GaInSSe (R3m, No. 160) was studied in DFT-PBE, where its hole mass (harmonic mean over directions) equals 0.248 m_e.

A neutral carbon interstitial in MoNb₂N₃ (Cmcm, No. 63) (36-atom cell, from the pure elements) was studied in DFT (LDA), where its formation energy equals 4.60 eV.

Within DFT (r2SCAN), a (0001)-oriented surface of α-zirconium (P6₃/mmc, No. 194) (10.3 Å film) is found to have a density of states within about 0.2 eV of the Fermi level of 1.451 states/eV per atom.

Within DFT-PBEsol, Ti3SeS2 (Cm) is found to have a volume of 15.0 Å³/atom.

Within hybrid DFT (HSE06), the (0001) surface of Ni2O3 (R-3c) (8.8 Å film) is found to have a magnetic moment of 0.40 μB/atom.

Within PBE+D3(BJ), a neutral vanadium-on-molybdenum antisite in VMoS₂Te₂ (P3m1, No. 156) (24-atom cell) is found to have a density of states within about 0.4 eV of the Fermi level of 0.494 states/eV per atom, a spin polarisation near the Fermi level of -19.03 %, a net spin moment of the cell of 3.451 μB and a largest spin moment on one atom of 0.648 μB.

A (001)-oriented surface of bcc elemental iron (Im3̄m, No. 229) (11.2 Å film) was studied in DFT-PBEsol, where its surface energy equals 3.04 J/m2. Measurements on Fe (δ, Im-3m) find a mean surface energy of 2.08 J/m² (solid at melting point).

Within HSEsol, a neutral gallium-site vacancy (site 2 of 4) in Ga₂ScN₃ (P3m1, No. 156) (48-atom cell) (remark: doubtful: the step to a band edge, which was taken from another method's bands, may not hold here) is found to have a theoretical widest gap near the Fermi level of 1.154 eV and a theoretical gap between filled and empty levels of 1.154 eV.

A (110)-oriented surface of elemental silicon-III (7.1 Å film, hydrogen-capped) was studied in DFT (r2SCAN), where its ionization potential equals 4.83 eV.

Within r²SCAN+D3(BJ), Cl substituting for Te in 1T-ZrTe2 (P-3m1) (1 in 18) is found to have a substitution energy of -1.21 eV.

YLa₃ (P6₃/mmc, No. 194) was studied in WC, where its density of states within about 0.4 eV of the Fermi level equals 1.734 states/eV per atom.

Within DFT-PBEsol, a (112̄0)-oriented surface of ZrHfCN (R3m, No. 160) (9.7 Å film) is found to have a work function of 3.26 eV.